Task: estimate the DFT-r2SCAN result for an O atom (bonded to 1 In and 3 Ga; 3.89 Å from the defect) at an O vacancy (charge 0; the missing O was bonded to 1 In and 2 Ga; nearest metals Ga at 1.7 Å, In at 2.0 Å, Ga at 2.1 Å, Ga at 3.0 Å and Zn at 3.3 Å) in amorphous InGaZnO4 cooled from the melt at 270 K/ps (remark: not checked against measurements; a learned potential made the glass; with the core hole its sign may differ).
Answer: initial-state ΔBE(O 1s) vs. the O mean in the defect-free film 0.65 eV and initial-state chemical shift of the O 1s XPS binding energy from the same atom's defect-free value -0.18 eV